According to r2SCAN+rVV10, Y4SiTe2Se (P2/m) has a reflectivity at 450 nm of 28 %, a reflectivity at 550 nm of 31 %, a reflectivity at 633 nm of 32 % and a reflectivity at 650 nm of 31 %.
According to DFT (r2SCAN), Sr2PtScO6 (Fm-3m) has a reflectivity at 450 nm of 13 %, a reflectivity at 550 nm of 12 %, a reflectivity at 633 nm of 12 % and a reflectivity at 650 nm of 12 %.